Calculated properties

MnGa4 (Im-3m), biaxial ε∥ = -1%, (110) plane | DFT-r2SCAN (remark: not the ground state) | magnetic moment per atom: 0.17 Bohr magnetons per atom
Al4MnCu (P4/mmm), keeping the Ti4MnCu lattice | DFT (LDA) | magnetic moment per atom: 0.25 Bohr magnetons per atom
Ba2CaRuSe6 (I4/m) | DFT-HSE06 | magnetic moment per atom: 0.00 Bohr magnetons per atom
AgBa2Fe2N3 (Cc) | DFT-r2SCAN | magnetic moment per atom: 0.00 Bohr magnetons per atom